Calculations on the elementary step C2H2* + O* → CHC* + OH* on W(110) with RPBE//rev-vdW-DF2 (remark: not checked against measurements) yield a ΔEr (each adsorbed species calculated separately) of 1.31 eV.